Calculated properties

Experiment gives Al (Fm-3m) a transverse speed of sound of 3080 m/s (mean value). Experiment gives Al (fcc, Fm-3m) a Debye temperature of 394 K (mean value). r²SCAN gives dhcp Al (space group P63/mmc) a speed of sound (shear waves, polycrystal) of 3.740 km/s and an elastic-constant Debye temperature TD of 495.2 K.
When C (diamond, Fd-3m) is measured, the transverse speed of sound is 12300 m/s and the Debye temperature is 2200 K (single crystal, calorimetric). PET-OMat-S (machine-learned potential) predicts that ST12 C has a speed of sound (shear waves, polycrystal) of 12.05 km/s and an elastic-constant Debye temperature TD of 2191 K.
As measured, InN (wurtzite, P63mc) has a Debye temperature of 660 K (calorimetric, calorimetry). PBEsol predicts that zinc blende InN has a speed of sound (shear waves, polycrystal) of 2.759 km/s and an elastic-constant Debye temperature TD of 370.0 K.
PBEsol gives Bi1 K1 Mn1 (space group P4/nmm) a speed of sound (shear waves, polycrystal) of 1.581 km/s and an elastic-constant Debye temperature TD of 169.0 K.